DFT results

[HSE06+D3(BJ)] zinc blende beryllium sulfide [F4̄3m]: calculated energy band gap = 4.1 eV; vs expt.: band gap = 5.5 eV
[LDA] beta-Si3N4 [P63/m], +2.25% shear strain between [0001] and [1-100]: strain-induced change in total energy = 1.587 meV/atom, shearing stress = 2.188 GPa
[r2SCAN] AgF₆K [R3̄m], under 6 GPa pressure: frequency of the lowest Γ-point optical mode (negative values denote imaginary frequencies) = -86.50 cm-1, ε∞ (isotropic average) = 3.317, static refractive index n(0) averaged over directions = 1.821
[LDA] Hf2V3Pt [R-3m], +0.75% uniaxial strain along [0001]: DOS near EF (about ±0.2 eV) = 0.834 states/eV per atom
[PBEsol+U] SrCo2P2 [P3221], on the lattice of SrIr2P2: calculated direct band gap = 0.317 eV
[WC] niobium gallium carbide MAX phase, +2.4% (112̄0) biaxial strain: calculated energy band gap = 0.0 eV
[revTPSS] Al₄As₅Sc [I4̄], same cell size and shape as GaAl₄As₅: calculated direct band gap = 1.802 eV
[PBEsol on HSE06 bands with spin–orbit coupling] BeS₂Zn [R3m] (remark: doubtful): directionally averaged electron mobility at room temperature = 161.0 cm²/Vs, 300 K electron mobility parallel to the basal plane = 149.6 cm²/Vs, μn (∥ c, T = 300 K) = 183.9 cm²/Vs, average electron mobility in the strained plane at room temperature = 149.6 cm²/Vs, μe at room temperature (⊥ strained plane) = 183.9 cm²/Vs, μh (300 K, directional average) = 66.09 cm²/Vs
[rVV10] SiBr2Cl [C2/m], at 2 GPa (remark: without LO-TO splitting): top zone-centre optical mode = 571 cm-1
[r2SCAN+rVV10] F₈MoOW [Cm] (remark: doubtful: two programs disagree under rVV10): cell length a = 5.750 Å, conventional unit cell angle β = 91.39 degrees
[r2SCAN+SOC] Al₂In₃SbTe₆ [C2/m]: DOS near EF (about ±0.4 eV) = 0.241 states/eV per atom
[HSE06] L12 TiIr3 [Pm-3m], at 20 GPa: calculated energy band gap = 0.0 eV
[AM05] MgPd₃Sc₂ [P4/mmm], under 10 GPa pressure: V/N = 16 Å3/atom
[r2SCAN] Ga₅Sb₃Se₃ [Pmm2] (remark: doubtful): me* = 0.19 m_0
[PBEsol] CdCu₂S₂SnTe₂ [Fmm2]: DOS near EF (about ±0.2 eV) = 0.086 states/eV per atom, VRH shear modulus G = 20.81 GPa, modulus of elasticity (Hill average) = 56.00 GPa, νH = 0.345, polycrystalline longitudinal sound velocity = 3.942 km s⁻¹, polycrystalline shear wave velocity = 1.915 km s⁻¹
[r2SCAN] MgS₂Te₂Zn₃ [R3m]: frequency of the lowest Γ-point optical mode (negative values denote imaginary frequencies) = 31.39 cm-1
[PBEsol+SOC] Mg3CuO4 [Pm-3m]: DOS near EF (about ±0.4 eV) = 0.170 states/eV per atom
[PBEsol] Rh₃Zr [R3̄m]: calculated energy band gap = 0.0 eV
[PBEsol] KAs4O6I [P6/mmm] (remark: without LO-TO splitting): top zone-centre optical mode = 768 cm-1
[r2SCAN] NaBrF2 [P63/mmc], at 12 GPa (remark: doubtful): ε∞ (isotropic average) = 2.636, static refractive index n(0) averaged over directions = 1.624
[r2SCAN-L] AsGaInP [P4̄m2], -1.5% strain applied along the [001] axis: calculated direct band gap = 0.669 eV
[HSE06] Cu₂GaMg [P4/mmm]: elastic stiffness c13 = 77.34 GPa, elastic stiffness c33 = 90.95 GPa, elastic stiffness c44 = 63.75 GPa, νH = 0.304, polycrystalline longitudinal sound velocity = 4.630 km s⁻¹, polycrystalline shear wave velocity = 2.456 km s⁻¹
[r2SCAN] Mg4STe3 [P3m1]: me* = 0.27 m_0
[r2SCAN] AgBC₄N₄ (silver tetracyanoborate) [P4̄3m], +2.25% strain applied along the [111] axis: V/N = 19 Å3/atom